Simulation summary

crystal & system & method & remark & S 2p initial-state CLS vs. defect-free bulk [eV] \\
\hline
2H-molybdenum(IV) sulfide & nearest-neighbor V$_{\mathrm{S}}$–H$_{\mathrm{i}}$ pair, 2H polytype, at the measured lattice, charge +1, atom: S with 3 Mo at 2.39 to 2.41 Å, 4.0 Å from the defect & r2SCAN ΔSCF & such values missed their lab check, which had only other elements & 0.51 \\